DFT results

wurtzite AlN [P63mc], Au-on-Al substitution, charge +2, spin 1, about C3v symmetry, nucleus: Al with 4 N at 1.86 to 1.92 Å, 1.92 Å from the atom with the most spin, mean of 3 alike
functional: DD-PBE0 on HSE06 geometries
remark: the isotropic part lacks core polarization
isotropic component of the aluminum-27 hyperfine interaction: -6.47 MHz
b(²⁷Al) = (A∥ − A_iso)/2: 0.23 MHz